Computed values

ωB97M-V/SMD//B3LYP-D4 run on the third transition state in the aqueous cleavage of the In-O bond of [In(OH)3-OSi(OH)3]⁻ (a cluster model of a silicate of In) by HF, 3 further explicit waters, etchant at 1 mol/L, a path on which the metal first binds the new group; at this point: In-O breaks finished: In(central)–O(leaving) Wiberg index = 0.13
ωB97M-V/SMD//B3LYP-D4 run on first intermediate in the aqueous cleavage of the In-O bond of In(OH)2(H2O)-OSn(OH)3 (a cluster model of an oxide of In, Ga, Zn or Sn, such as IGZO or ITO) by oxalic acid, 3 further explicit waters, etchant at 1 mol/L, a path on which the metal first binds the new group; at this point: with the bond whole and a new group other than water on the metal finished: In(central)–O(leaving) Wiberg index = 0.35
ωB97M-V/SMD//B3LYP-D4 run on first transition state (TS1) for H2PO4⁻ attack on In(OH)2(H2O)-OIn(OH)2(H2O) (a cluster representing In2O3) leading to In–O bond rupture in water, 3 further explicit waters, etchant at 1 mol/L, a path on which the metal first binds the new group; at this point: In-O forms and H transfer finished: In(central)–O(leaving) Wiberg index = 0.38, net atomic charge of the indium centre from intrinsic atomic orbitals = 1.55 e, leaving-oxygen IAO charge = -0.90 e, In-O WBO (bond being formed) = 0.12